Simulation summary

DFT-r2SCAN run on SrPtSn (Pnma), r2SCAN structure, axes b < a < c finished: ballistic conductance per area (across the (001) plane) = 0.316 ×10¹⁵ S/m², ballistic conductance per area (across the (100) plane) = 0.256 ×10¹⁵ S/m², ballistic conductance per area (across the (010) plane) = 0.349 ×10¹⁵ S/m², ballistic conductance per area (across the (110) plane) = 0.328 ×10¹⁵ S/m², ballistic conductance per area (across the (101) plane) = 0.302 ×10¹⁵ S/m², ballistic conductance per area (across the (011) plane) = 0.355 ×10¹⁵ S/m²
LAK run on NiAs-type RhBi, r2SCAN structure (remark: the lattice has imaginary phonons at 295 K in one or more functionals) finished: ballistic conductance per area (across the (0001) plane) = 0.723 ×10¹⁵ S/m², ballistic conductance per area (across the (10-10) plane) = 0.861 ×10¹⁵ S/m², ballistic conductance per area (across the (11-20) plane) = 0.847 ×10¹⁵ S/m², ballistic conductance per area (across the (10-11) plane) = 0.795 ×10¹⁵ S/m²
RPBE run on Mo (molybdenum) (Im-3m, no. 229) (remark: not checked against measurements) finished: ballistic conductance per area (across the (001) plane) = 1.24 ×10¹⁵ S/m², ballistic conductance per area (across the (110) plane) = 1.16 ×10¹⁵ S/m², ballistic conductance per area (across the (111) plane) = 1.22 ×10¹⁵ S/m², ballistic conductance per area (mean over all planes) = 1.21 ×10¹⁵ S/m²
LAK run on W (Im-3m), r2SCAN structure finished: ballistic conductance per area (across the (001) plane) = 0.781 ×10¹⁵ S/m², ballistic conductance per area (across the (110) plane) = 0.698 ×10¹⁵ S/m², ballistic conductance per area (across the (111) plane) = 0.736 ×10¹⁵ S/m²